ordered Ge1.5Si1.5N4 [R3], +3% [0001]/[11-20] shear strain
functional: PBEsol
remark: doubtful
harmonic average of the effective mass of holes over crystal directions: 1.253 m_0

beta-Ge3N4 [P63/m], -1.5% equibiaxial strain in (0001), other strain components zero
functional: revTPSS
computed lowest direct bandgap: 2.170 eV